Simulation summary

Within DFT (r2SCAN), LaIr₃B (Cm) is found to have a density of 15.24 g/cm^3, a formation energy with respect to competing phases of 9 meV atom⁻¹, a cohesive energy of 6.98 eV atom⁻¹ and a density of states at the Fermi energy of 0.49 per eV per atom.
GaSbTe (Pbam) was studied in r2SCAN+D4, where its density equals 5.60 g/cm^3 and its formation energy with respect to competing phases equals -5 meV atom⁻¹.
Rh₄GaGeAs₂ (Pm) was studied in r2SCAN+rVV10, where its density equals 9.67 g/cm^3, its formation energy with respect to competing phases equals 31 meV atom⁻¹, its cohesive energy equals 5.16 eV atom⁻¹ and its density of states at the Fermi energy equals 0.28 per eV per atom.
Within DFT (r2SCAN), V₃Cu₄ (I4/mmm) is found to have a density of 7.73 g/cm^3, a formation energy with respect to competing phases of 27 meV atom⁻¹, a cohesive energy of 4.20 eV atom⁻¹ and a density of states at the Fermi energy of 0.50 per eV per atom.